We ran GGA-PBEsol on the indium aluminum selenide InAlSe2 (space group I-42d) (1 GPa) and found that its electron band mass is 0.29 m0.

We ran vdW-DF3-opt2 on the calcium magnesium oxide Ca3MgO12 (space group C2) and found that its atomic volume is 11.4 Å³/atom.

We ran SCAN on the lithium scandium nickel silicide LiScNiSi (space group F-43m) and found that its atomic volume is 13.1 Å³/atom.

When the silver nickel vanadium sulfide AgNi2VS4 (space group P-42m) ((001)-plane biaxial strain: +2%, cell clamped out of plane) is calculated with GGA-PBEsol, the calculated band gap is 0.00 eV.

When AsS2 (space group C2/m) (-1% axial strain in the [010] direction) is calculated with rev-vdW-DF2, the hole conductivity effective mass (directional harmonic mean) is 0.431 m0, the strain energy per atom is 0.557 meV per atom and the uniaxial stress (+ tensile, − compressive) is -0.758 GPa.

When InGa3AsBi3 (space group Amm2) is calculated with PET-OMat-S (machine-learned potential), the atomic volume is 32.6 Å³/atom.

We ran r²SCAN on NaNbS3 (space group Amm2) and found that its electron band mass is 0.47 m0.

We ran HSE on the titanium vanadium boride Ti3VB4 (space group Cm) (+1.5% axial strain in the [100] direction) and found that its N(E) within ~0.2 eV of EF is 0.302 states/eV per atom.

When Ti4MoCo intermetallic (space group Cmmm) is calculated with EAM (force field), the arithmetic mean of the Voigt and Reuss shear moduli is 43.73 GPa, the VRH-averaged elastic modulus E is 118.0 GPa, the Poisson's ratio (Hill) is 0.349, the polycrystalline P-wave velocity is 5.662 km/s, the transverse sound velocity vt of the polycrystalline aggregate is 2.726 km/s and the ΘD (elastic) is 359.9 K.

We ran EAM (force field) on Ti2CuAl intermetallic (space group Pmmm) ((001) in-plane biaxial strain of -1.5%) (remark: doubtful: it relaxed to a cell whose proportions differ from the given one's by over 8%) and found that its strain energy per atom is 2.883 meV per atom and its average in-plane normal stress (+ tensile, − compressive) is -1.859 GPa.

When NbTa2SiC4 (space group P3m1) is calculated with LAK, the atomic volume is 13.5 Å³/atom.

When the cesium nickel fluoride Cs2NiF5 (space group P4/mmm) is calculated with HSE, the maximum local spin moment is 0.884 μ_B.

We ran HSE on Sn3Cd3Se5Te (space group P4mm) and found that its calculated band gap is 0.00 eV.

When Nb2AlC MAX phase (space group P63/mmc) is calculated with r²SCAN, the atomic volume is 14.5 Å³/atom.

We ran PBEsol+U on NdNb2Al4 (space group I4/mmm) and found that its N(E) within ~0.2 eV of EF is 4.106 states/eV per atom, its spin polarization near EF is 7.73 % and its maximum local spin moment is 0.119 μ_B.

When Zr2NbRh2 intermetallic (space group Immm) is calculated with PET-OMat-S (machine-learned potential), the arithmetic mean of the Voigt and Reuss shear moduli is 38.35 GPa, the VRH-averaged elastic modulus E is 106.3 GPa, the Poisson's ratio (Hill) is 0.386, the polycrystalline P-wave velocity is 4.964 km/s, the transverse sound velocity vt of the polycrystalline aggregate is 2.141 km/s and the ΘD (elastic) is 269.4 K.